Calculated properties

At the r2SCAN+rVV10 level, orthorhombic intermetallic AuAg4In7 (space group Amm2) shows a N(E) within ~0.4 eV of EF of 0.356 states/eV per atom. At the HSE level, Fe on the Ru site (4-fold site) in monoclinic intermetallic Y3Ru3Ga8 (space group C2/m) (1 in 6) shows a N(E) within ~0.4 eV of EF of 0.370 states/eV per atom, a spin polarization near the Fermi level of 2.59 %, a net spin magnetic moment per cell of 3.238 μ_B and a maximum local spin moment of 3.260 μ_B.